Computed values

AlAsGa2N2 (P3m1) by DFT (r2SCAN) → formation energy -0.5 eV/atom